| compound | case | theory | remark | Fermi level, counted upwards from the conduction band minimum, at which the ion takes two electrons and parts into a neutral O vacancy and a distant ion (charge +1) [eV] |
|---|---|---|---|---|
| substitutional chlorine impurity (Cl_O) in amorphous In-Ga-Zn-O of composition In:Ga:Zn = 1:1:2 | at an O site originally bonded to Zn at 1.94 Å, Zn at 2.00 Å, In at 2.12 Å, Ga at 2.14 Å | HISS | a learned potential made the glass; not checked against measurements; one site in one model; includes a lasting rearrangement of the glass | 0.02 |
| substitutional F at the O site in amorphous InGaZnO₄ | at an O site originally bonded to Ga at 1.86 Å, In at 2.17 Å, Zn at 2.18 Å, Zn at 2.19 Å | DD-PBE0 | a learned potential made the glass; not checked against measurements; one site in one model | 0.18 |
| F on O's site in amorphous In-Ga-Zn oxide (In:Ga:Zn = 10:1:1) | at an O site originally bonded to In at 2.11 Å, In at 2.18 Å, In at 2.20 Å, In at 2.44 Å | HISS | a learned potential made the glass; not checked against measurements; one site in one model | 0.82 |
| F_O in amorphous In-Zn oxide (In:Zn = 1:1) | at an O site originally bonded to Zn at 1.86 Å, Zn at 1.88 Å, In at 2.07 Å | HSE06 (relaxed in HSE06) | a learned potential made the glass; not checked against measurements; one site in one model | 0.44 |
| Cl_O in amorphous In-Zn oxide (In:Zn = 5:1) | mean over sites | HSE06 (relaxed in HSE06) | a learned potential made the glass; not checked against measurements; the sites that gave a value needn't be typical; some of the neutral vacancies are shallow in r2SCAN, and may ionise in a larger cell | 1.15 |
| substitutional fluorine impurity (F_O) in amorphous In-Ga-Zn-O of composition In:Ga:Zn = 5:1:3 | at an O site originally bonded to Zn at 2.10 Å, In at 2.10 Å, In at 2.12 Å, In at 2.33 Å | HSE06 (relaxed in HSE06) | a learned potential made the glass; not checked against measurements; one site in one model | 0.71 |
| substitutional chlorine impurity (Cl_O) in amorphous In-Ga-Zn-O of composition In:Ga:Zn = 1:3:2 | at an O site originally bonded to Ga at 1.84 Å, Ga at 1.85 Å, Zn at 1.99 Å | DFT-r2SCAN | a learned potential made the glass; not checked against measurements; one site in one model | 0.38 |
| F on O's site in amorphous In-Ga oxide (In:Ga = 1:2) | at an O site originally bonded to Ga at 1.85 Å, In at 2.12 Å, In at 2.19 Å, Ga at 2.21 Å | DFT-HSE06 | a learned potential made the glass; not checked against measurements; one site in one model | 0.30 |
| substitutional fluorine impurity (F_O) in amorphous In-Ga-Zn-O of composition In:Ga:Zn = 1:3:6 | at an O site originally bonded to Ga at 1.87 Å, Zn at 1.97 Å, Zn at 2.05 Å, Zn at 2.05 Å | HSE06 (relaxed in HSE06) | a learned potential made the glass; not checked against measurements; one site in one model; includes a lasting rearrangement of the glass | 0.46 |